With r²SCAN, we obtain for orthorhombic Hg2ZnS3 (Cmc2_1) a r2SCAN Boltzmann-transport lattice thermal conductivity κ_l along the best-conducting direction at 300 K of 1.02 W/(m K).

Calculations on rhombohedral Y3GaS6 (R3) with r²SCAN yield a r2SCAN Boltzmann-transport lattice thermal conductivity κ_l along the best-conducting direction at 300 K of 1.44 W/(m K).